1. Hf₂PSe₂ (R-3m): r2SCAN ρ 8.01 g/cm3, energy relative to the most stable decomposition products 17 meV/atom, cohesive energy (E_coh) 5.72 eV/atom, DOS at the Fermi level 0.25 per eV per atom
2. YNbSi (P4/nmm): PBEsol E_form -0.69 eV/atom
3. TlCu3Se3 (R-3): r2SCAN bulk modulus K 37 GPa
4. Nb₃Se₂ (niobium selenide) (I4/mmm): vdW-DF3-opt2 ρ 7.49 g/cm3, energy relative to the most stable decomposition products 26 meV/atom, DOS at the Fermi level 0.40 per eV per atom